bare InN(10-10) surface, reaction C3H8(g) → CH(CH3)2* + H* (dissociative adsorption; CH(CH3)2 goes to the In atom and H to the N atom) at two bonded surface atoms (bare In and bare N), lateral cell area of 1.61 nm²
functional: rev-vdW-DF2//r2SCAN+rVV10
remark: not checked against measurements
ΔE_ads before reaction (negative if bound): -0.37 eV
energy of reaction, from isolated reactants to product: -1.51 eV

ZnF2(110), ligand transfer F* + Si(CH3)3(NMe2) → NMe2* + SiF(CH3)3, which hands NMe2 to a top Zn atom (originally bonded to 5 F), 1.65 nm² cell
functional: rev-vdW-DF2//r2SCAN+rVV10
remark: not checked against measurements
adsorption energy of the reactant in the initial state, negative when bound: -1.39 eV
reaction energy ΔE = E(separated products) − E(separated reactants): 0.04 eV
energy of the adsorbed products relative to the separated reactants, before desorption: -0.33 eV
energy of the desorbed gaseous product relative to its adsorbed state: 0.37 eV
energy change of reaction at infinite separation of reactants and products, using the lowest-energy form of the surface found: -0.12 eV

amorphous SiO2 with 4.1 F per nm², etch step (*O)3SiF + CF4(g) → (*O)2SiF2 + *OCF3 (CF4 breaking the Si-O back bond), at the Si that starts bonded to F at 1.56, O at 1.61, O at 1.62 and O at 1.64 Å, whose 1.64 Å bond breaks, 1.45 nm² cell
functional: rev-vdW-DF2//r2SCAN+rVV10
remark: not checked against measurements; one patch of a glass that a learned potential made; one site of one small amorphous model; the surface is metastable, as it has a lower form
energy of adsorption before reaction (negative = favourable): -0.25 eV
ΔE_rxn from isolated reactants to product: -1.33 eV

clean Ge(001)-(2×1), reaction H2S(g) → SH* + H* (dissociative adsorption) at neighbouring atoms of two dimers in one row (bare Ge and bare Ge), lateral cell area of 2.56 nm²
functional: rev-vdW-DF2//r2SCAN+rVV10
remark: not checked against measurements
ΔE_ads before reaction (negative if bound): -0.66 eV
energy of reaction, from isolated reactants to product: -1.19 eV